{"formula": "Ba2SrZr3O9", "sg": "P3m1, no. 156", "xc": "r²SCAN", "average electron effective mass [m₀]": 0.51}
{"formula": "CsRb4I5", "sg": "Immm", "xc": "r²SCAN", "average electron effective mass [m₀]": 0.35}
{"formula": "MgZn5S2Te4", "sg": "Cm, no. 8", "xc": "PBEsol+U", "average electron effective mass [m₀]": 0.12}
{"formula": "LaAlTe2", "sg": "Pm, no. 6", "xc": "MN15-L", "average electron effective mass [m₀]": 0.36}
{"formula": "Ba2SnS4", "sg": "Ama2", "xc": "r2SCAN-L", "average electron effective mass [m₀]": 0.60}
{"formula": "InAl2As3", "sg": "Imm2, no. 44", "xc": "GGA-PBEsol", "average electron effective mass [m₀]": 0.07}
{"formula": "Te2P2S", "sg": "R-3m, no. 166", "xc": "GGA-PBEsol", "average electron effective mass [m₀]": 0.09}
{"formula": "CaAgSbO4", "sg": "I-4, no. 82", "xc": "GGA-PBEsol", "average electron effective mass [m₀]": 0.48}